Simulation summary

* α-cristobalite SiO2(101) with a single-silanol density of 4.9 nm⁻², reaction O-SiH(NMe2)2* + tBuOH → O-SiH(NMe2)(OtBu)* + HNMe2 (co-reactant's ligand exchange; following O-H* + SiH(NMe2)3 → O-SiH(NMe2)2* + HNMe2; the grafted Si is bonded to one O of the surface), 1.63 nm² supercell: rev-vdW-DF2//r²SCAN+rVV10 (remark: r2SCAN+rVV10 missed its lab check on barriers; a higher saddle may lie on the way) activation barrier (from the adsorbed state) 1.11 eV, transition-state energy (relative to the separated reactants) 0.28 eV, reverse barrier (from the adsorbed products) 1.02 eV, overall barrier (largest rise from any state to a later one, desorption included) 1.11 eV
* amorphous HfO2 with 6.7 F per nm², C atom (bonded to 3 H and Si; one of 6 alike) of intact adsorbed SiMe3(NHSiMe3), coverage 0.84 per nm²: r²SCAN ΔSCF on r²SCAN+rVV10 geometries (remark: not checked against measurements; one small patch, and a learned potential made the glass; the surface is metastable, as it has a lower form) core-level C 1s binding-energy shift (relative to C bonded to 3 H and Si in gaseous SiMe3(NHSiMe3)) 0.23 eV, initial-state part of the C 1s shift (relative to C bonded to 3 H and Si in gaseous SiMe3(NHSiMe3)) 1.04 eV, final-state (screening) part of the C 1s shift (relative to C bonded to 3 H and Si in gaseous SiMe3(NHSiMe3)) -0.81 eV